MS2 gives Ru2VZn (#225) (under 10 GPa) a density of states within about 0.2 eV of the Fermi level of 0.831 states/eV per atom and a mean Fermi velocity of 3.424 10⁵ m/s. optB88-vdW predicts that In4P2NSb (P3m1) has a density of states within about 0.2 eV of the Fermi level of 0.112 states/eV per atom. DFT (LDA) predicts that AuGa2LaZn (#119) has a density of states within about 0.2 eV of the Fermi level of 0.362 states/eV per atom. vdW-DF-cx predicts that CHf6NO (#149) (uniaxial [1-100] strain of -4.5%, laterally clamped) has a density of states within about 0.2 eV of the Fermi level of 0.671 states/eV per atom. DFT (LDA) gives Nb5Ni (#65) a density of states within about 0.2 eV of the Fermi level of 1.004 states/eV per atom. r²SCAN+SOC gives Pd7Zn (#225) a density of states within about 0.2 eV of the Fermi level of 1.330 states/eV per atom. DFT-HSE06 predicts that PZn7 (#225) has a density of states within about 0.2 eV of the Fermi level of 0.270 states/eV per atom. rev-vdW-DF2 gives B4TiW3 (#25) a density of states within about 0.2 eV of the Fermi level of 0.343 states/eV per atom. DFT-PBEsol gives CuNb2Sb3 (#115) (+0.75% uniaxial deformation along [001]) a density of states within about 0.2 eV of the Fermi level of 0.597 states/eV per atom, an energy relative to the unstrained cell of 0.672 meV/atom and a uniaxial stress, positive in tension of 1.416 GPa. DFT-r2SCAN gives Au3RhTa4 (#139) a density of states within about 0.2 eV of the Fermi level of 0.551 states/eV per atom. r²SCAN+rVV10 predicts that FeIr2Ta (#119) (remark: not the ground state) has a density of states within about 0.2 eV of the Fermi level of 0.604 states/eV per atom, a mean Fermi velocity of 3.267 10⁵ m/s, a spin polarisation near the Fermi level of -25.44 % and a largest spin moment on one atom of 2.991 μB. TM predicts that Ti4PtZn (Cmmm) (on the lattice of Hf4PtZn) has a density of states within about 0.2 eV of the Fermi level of 0.957 states/eV per atom. DFT-PBEsol predicts that NScZr2 (#65) has a density of states within about 0.2 eV of the Fermi level of 0.705 states/eV per atom, a mean Fermi velocity of 3.774 10⁵ m/s, a shear modulus (Hill average) of 44.06 GPa, a Young's modulus (Hill average) of 116.6 GPa, a Drude plasma energy (mean over directions) of 4.290 eV and a resistivity times mean free path, ρλ (mean over directions) of 11.77 10⁻¹⁶ Ω m². r²SCAN+D3(BJ)-ATM predicts that Nb3Zr5 (#123) has a density of states within about 0.2 eV of the Fermi level of 1.681 states/eV per atom. DFT-r2SCAN gives HfRu3Zr2 (#123) (-4.5% uniaxial deformation along [001]) a density of states within about 0.2 eV of the Fermi level of 0.284 states/eV per atom, an energy relative to the unstrained cell of 39.46 meV/atom and a uniaxial stress, positive in tension of -16.34 GPa. rVV10 gives Br4ClIZr2 (#6) a density of states within about 0.2 eV of the Fermi level of 0.511 states/eV per atom. WC gives Al2Sc2Zr (#139) a density of states within about 0.2 eV of the Fermi level of 0.973 states/eV per atom. DFT-r2SCAN gives Ni2VZn (#123) a density of states within about 0.2 eV of the Fermi level of 0.602 states/eV per atom and a mean Fermi velocity of 3.989 10⁵ m/s. DFT-HSE06 predicts that NbTaMo4 (Cmmm) has a density of states within about 0.2 eV of the Fermi level of 0.343 states/eV per atom, a shear modulus (Hill average) of 120.8 GPa, a Young's modulus (Hill average) of 313.5 GPa, a Poisson's ratio (Hill average) of 0.298, a longitudinal speed of sound in a polycrystal of 6.101 km/s and a transverse speed of sound in a polycrystal of 3.272 km/s. optB86b-vdW gives AuV (#123) a density of states within about 0.2 eV of the Fermi level of 1.294 states/eV per atom, a mean Fermi velocity of 3.431 10⁵ m/s, a Drude plasma energy (mean over directions) of 5.772 eV, a Drude plasma energy (in the basal plane) of 6.155 eV, a Drude plasma energy (along c) of 4.917 eV and a resistivity times mean free path, ρλ (mean over directions) of 6.167 10⁻¹⁶ Ω m². DFT (LDA) gives ReMoS4 (Amm2) a density of states within about 0.2 eV of the Fermi level of 0.525 states/eV per atom. DFT-PBEsol gives Co2Fe3 (#12) (biaxially strained by +1.2% in the (001) plane) a density of states within about 0.2 eV of the Fermi level of 0.804 states/eV per atom, a spin polarisation near the Fermi level of -55.33 %, a largest spin moment on one atom of 2.594 μB, an energy relative to the unstrained cell of 4.292 meV/atom and a mean in-plane stress, positive in tension of 5.136 GPa. MN15-L gives BPd2 (#58) (+2% uniaxial deformation along [001]) a density of states within about 0.2 eV of the Fermi level of 0.260 states/eV per atom. r²SCAN+SOC predicts that TaTi2W5 (#12) has a density of states within about 0.2 eV of the Fermi level of 0.933 states/eV per atom. rev-vdW-DF2 predicts that RhTaZr2 (#123) (keeping the Ti2TaRh lattice) has a density of states within about 0.2 eV of the Fermi level of 0.783 states/eV per atom and a mean Fermi velocity of 4.587 10⁵ m/s. HSE03 predicts that Al2InP3 (#71) (keeping the GaAl2P3 lattice) has a density of states within about 0.2 eV of the Fermi level of 0.331 states/eV per atom. WC predicts that C3Hf2Ti (#139) (keeping the Hf2ZrC3 lattice) has a density of states within about 0.2 eV of the Fermi level of 0.148 states/eV per atom. DFT-PBEsol predicts that Ge3SiVW (#38) has a density of states within about 0.2 eV of the Fermi level of 0.360 states/eV per atom, a shear modulus (Hill average) of 142.9 GPa, a Young's modulus (Hill average) of 338.4 GPa, a Drude plasma energy (mean over directions) of 3.753 eV, a resistivity times mean free path, ρλ (mean over directions) of 16.59 10⁻¹⁶ Ω m² and a Poisson's ratio (Hill average) of 0.184. LDA (VWN) predicts that tungsten tetraboride (#194) has a density of states within about 0.2 eV of the Fermi level of 0.105 states/eV per atom. DFT-PBEsol predicts that MgPd5 (#189) (keeping the Pd5Zn lattice) (remark: doubtful) has a density of states within about 0.2 eV of the Fermi level of 1.204 states/eV per atom. optB86b-vdW predicts that ordered Sn0.25Si0.75 (#51) (-3% uniaxial deformation along [001]) has a density of states within about 0.2 eV of the Fermi level of 0.114 states/eV per atom. DFT-PBEsol gives Ir5Al4Ge (P4/mmm) (+2% uniaxial strain along [110], other dimensions held) (remark: doubtful) a density of states within about 0.2 eV of the Fermi level of 0.351 states/eV per atom.